Simulation summary

HSE06@PBE gives AsBiK₂S₆Sn (No. 143) a theoretical direct band gap of 2.245 eV.

HSE06@PBE predicts that N₄Si₂Zr (No. 160) has a theoretical direct band gap of 3.522 eV.

HSE06@PBE predicts that PbZrO3 (Amm2) (+1.5% uniaxial strain along [010]) has a theoretical direct band gap of 3.956 eV.

B3PW91 predicts that CsF (No. 216) has a theoretical direct band gap of 7.593 eV.

PBE gives AuBr₃Na (No. 12) (+3.38% shear deformation between [001] and [010]) a theoretical direct band gap of 0.334 eV.

PBEsol0 gives In2GaN3 (I4/mmm) (on the lattice of Sc2GaN3) a theoretical direct band gap of 3.672 eV.

PBE0@PBE predicts that alpha-GaN (-1% isotropic strain within the (0001) plane) has a theoretical direct band gap of 3.931 eV. In the lab, unstrained GaN (2H, P63mc) shows a band gap of 3.39 eV (direct).

PBE0@PBE gives CuAu-ordered Ga2AsP (P-4m2) a theoretical direct band gap of 2.263 eV. In experiments on GaP0.5As0.5 (alloy, F-43m), the smallest direct gap is 2.04 eV (polycrystal, 1e+17 carriers per cm³, 300 K, electroreflectance).